Computed values

PBEsol+DMFT predicts that cubic ZrMnCoSn (F-43m) has a maximum dynamically screened moment of a d shell in the paramagnetic state of 1.498 μB, a max. d-shell μ_inst of 2.322 μB and a quasi-particle mass in units of the bare band mass of 2.255.
PBEsol+DMFT predicts that tetragonal Fe4Pt6CoNi (P4/mmm) (superlattice period 1 + 1) has a maximum dynamically screened moment of a d shell in the paramagnetic state of 2.668 μB and a max. d-shell μ_inst of 2.873 μB.
PBEsol+DMFT predicts that orthorhombic FeRuAlP (Pmm2) (superlattice period 2 + 2) has a maximum dynamically screened moment of a d shell in the paramagnetic state of 1.432 μB, a max. d-shell μ_inst of 2.130 μB and a quasi-particle mass in units of the bare band mass of 1.942.
PBEsol+DMFT gives tetragonal MoPdCo2Ge2 (P4mm) a maximum dynamically screened moment of a d shell in the paramagnetic state of 0.261 μB, a max. d-shell μ_inst of 1.808 μB and a quasi-particle mass in units of the bare band mass of 1.392.
PBEsol+DMFT gives triclinic MnZnMo2O8 (P-1) (superlattice period 2 + 2) a maximum dynamically screened moment of a d shell in the paramagnetic state of 4.731 μB and a max. d-shell μ_inst of 4.761 μB.
PBEsol+DMFT gives orthorhombic Cu2Ni2InSb (Imm2) (superlattice period 1 + 1) a maximum dynamically screened moment of a d shell in the paramagnetic state of 0.128 μB, a max. d-shell μ_inst of 0.981 μB and a quasi-particle mass in units of the bare band mass of 1.419.
PBEsol+DMFT gives hexagonal ZnCoPd6 (P-6m2) (superlattice period 1 + 1) a maximum dynamically screened moment of a d shell in the paramagnetic state of 1.874 μB and a max. d-shell μ_inst of 1.995 μB.
PBEsol+DMFT predicts that rhombohedral CoPdMn2 (R-3m) has a maximum dynamically screened moment of a d shell in the paramagnetic state of 3.491 μB and a max. d-shell μ_inst of 3.658 μB.
PBEsol+DMFT predicts that CoRuNiAl (P4/mmm) (2 + 2 superlattice) has a maximum dynamically screened moment of a d shell in the paramagnetic state of 0.578 μB, a max. d-shell μ_inst of 1.497 μB and a quasi-particle mass in units of the bare band mass of 1.844.
PBEsol+DMFT predicts that tetragonal PdPtSi (P4/nmm) (superlattice period 1 + 1) has a maximum dynamically screened moment of a d shell in the paramagnetic state of 0.014 μB, a max. d-shell μ_inst of 0.729 μB and a quasi-particle mass in units of the bare band mass of 1.011.
PBEsol+DMFT predicts that orthorhombic Ti4Cu3Ni3 (Cmme) (superlattice period 2 + 2) has a maximum dynamically screened moment of a d shell in the paramagnetic state of 0.208 μB, a max. d-shell μ_inst of 1.666 μB and a quasi-particle mass in units of the bare band mass of 1.260.
PBEsol+DMFT gives tetragonal CaCoAuSiGe (P-4m2) (superlattice period 2 + 2) a maximum dynamically screened moment of a d shell in the paramagnetic state of 0.714 μB, a max. d-shell μ_inst of 1.504 μB and a quasi-particle mass in units of the bare band mass of 2.097.
PBEsol+DMFT gives Cr2Ru3Rh3Zn4 (Pmmm) (1 + 1 superlattice) a maximum dynamically screened moment of a d shell in the paramagnetic state of 0.923 μB, a max. d-shell μ_inst of 2.240 μB and a quasi-particle mass in units of the bare band mass of 1.538.
PBEsol+DMFT predicts that hexagonal Zr2PdAuGa2 (P-6m2) (superlattice period 1 + 1) has a maximum dynamically screened moment of a d shell in the paramagnetic state of 0.028 μB, a max. d-shell μ_inst of 0.815 μB and a quasi-particle mass in units of the bare band mass of 1.005.
PBEsol+DMFT gives Ti2Si (P4/nmm) a maximum dynamically screened moment of a d shell in the paramagnetic state of 0.237 μB, a max. d-shell μ_inst of 1.662 μB and a quasi-particle mass in units of the bare band mass of 1.251.
PBEsol+DMFT gives cubic NbCo4Cu (F-43m) a maximum dynamically screened moment of a d shell in the paramagnetic state of 0.442 μB, a max. d-shell μ_inst of 1.758 μB and a quasi-particle mass in units of the bare band mass of 1.733.